DFT results

| Formula | Symmetry | Case | Method | Electric quadrupole interaction parameter eQV_zz for osmium [mm/s] | Main component Vzz of the EFG tensor at Os [×10²¹ V/m²] | Os-site field-gradient asymmetry parameter |
|---|---|---|---|---|---|---|
| monoclinic CsOsOBr4 | C2/m | recoil-free γ-ray resonance absorption by osmium-189 | r2SCAN+rVV10 | -26.82 | -37.7 | 0.31 |
| monoclinic BaOs2O8 | C2/m | recoil-free γ-ray resonance absorption by osmium-189 | r2SCAN+rVV10 | -7.70 | -10.8 | 0.79 |
| CsOsCl6 | R-3m | 189Os Mössbauer spectrum | r2SCAN+rVV10 | 0.83 | 1.16 | 0.00 |
| rhombohedral Ce2UOs3 | R-3m | recoil-free γ-ray resonance absorption by osmium-189 | r2SCAN | 27.76 | 39.0 | 0.02 |
| trigonal Ba3NiOs2O9 | P-3m1 | recoil-free γ-ray resonance absorption by osmium-189 | r2SCAN | -0.69 | -0.97 | 0.00 |